bare C54-TiSi2(001), reaction HfCp2Cl2 → Hf(C5H5)2Cl* + Cl* (HfCp2Cl2 = dichlorobis(cyclopentadienyl)hafnium), 1.57 nm² cell by RPBE//r2SCAN+rVV10 (remark: r2SCAN+rVV10 missed its lab check on barriers; the adsorbed molecule has a nearly broken bond; the slab has a lower form) -> activation barrier from the adsorbed state 0.22 eV
gas-phase reaction AsH2(hmds) → AsH + SiMe3(NHSiMe3), hmds: bis(trimethylsilyl)amido by r2SCAN-D4//PBE0-D3(BJ) (remark: not checked against measurements) -> enthalpy of reaction at 298 K 115.1 kJ mol⁻¹
initially clean Al(111) after adsorption of 29.0 O atoms per nm², reaction O(g) → O(surface), 0.83 nm^2 surface supercell by RPBE//r2SCAN+rVV10 (remark: r2SCAN+rVV10 missed its lab check; a rebuilt layer, which a real surface needn't reach) -> mean ΔE_rxn from zero up to this coverage -7.19 eV
W in Im3̄m, isolated 0.46 nm thick (111) slab, 5-layer slab at 300 K, current in the [12̄1] direction by PBEsol + non-self-consistent spin-orbit coupling on rescaled r2SCAN geometries (remark: not checked against measurements; very sensitive to the Fermi level) -> ballistic conductance per width G/W at -0.2 eV relative to the Fermi level 4.23 G₀/nm, ballistic conductance per width G/W at -0.1 eV relative to the Fermi level 3.75 G₀/nm, ballistic conductance per width G/W at +0.1 eV relative to the Fermi level 1.23 G₀/nm, ballistic conductance per width G/W at +0.2 eV relative to the Fermi level 2.17 G₀/nm
gas-phase electron-impact dissociative ionization Rh(O₂CH)₃ + e⁻ → O₂CH⁺ (rearranged) + Rh(O₂CH)₂ + 2e⁻ by B2GP-PLYP-D3(BJ)//ωB97X-D3(BJ) (remark: not checked against measurements) -> minimum energy thermochemically required for the reaction at 0 K 10.50 eV
O vacancy with added NH near the interface of amorphous Al₂O₃ on amorphous In₃GaZn₂O₈, a-In₃GaZn₂O₈ side of interface 1, d = 0.4 Å by DFT-HSE06 (remark: one site in one model; not checked against measurements) -> E_bind (>0 = bound) relative to free NH•, charge +1 before and after 3.56 eV, E_bind (>0 = bound) relative to free NH•, charge 0 before and after 4.74 eV
Mo₆SbS₈ in R3̄, r2SCAN-optimized geometry by LAK + Boltzmann transport with a constant mean free path (remark: the same calculation in r2SCAN missed its lab check; a component's sign depends on the scattering that is assumed; so anisotropic that a polycrystal's value can lie far from the mean) -> ordinary RH at 295 K (H ∥ a, low-field limit, negative if electron-like) 8.71 ×10⁻¹⁰ m³/C, ordinary Hall coefficient R0 in the low-field limit (T = 295 K, H ∥ c, negative for electrons) 7.66 ×10⁻¹⁰ m³/C, orientationally averaged weak-field ordinary Hall coefficient at 295 K 8.36 ×10⁻¹⁰ m³/C
CH₃CH₂OH* + Cl* → CH₃CH₂O* + HCl* on Mo(110) by r2SCAN+rVV10//rev-vdW-DF2 (remark: not checked against measurements) -> surface reaction energy ΔE, each adsorbate in its own cell 0.96 eV